Task: estimate the HSE result for VFe2Al (P4/mmm).
Answer: calculated VBM–CBM gap 0.00 eV

Q: What does DSH give for GeBi2Te4 (R-3m, no. 166) (+2% biaxial strain in the (10-10) plane, other dimensions held)?
A: The calculated VBM–CBM gap is 0.98 eV.
As measured, unstrained GeBi2Te4 (R-3m) has an optical gap of 0.23 eV (298 K).

Q: What does r2SCAN0 give for SiGeC2 (P3m1) (at 2 GPa)?
A: The calculated VBM–CBM gap is 3.58 eV.

Q: What does HSE give for MnS6F2 (C2/m) (-3.6% biaxial strain in the (010) plane) (remark: doubtful: the k-points may have missed a band edge, or a crossing of bands)?
A: The calculated VBM–CBM gap is 2.22 eV.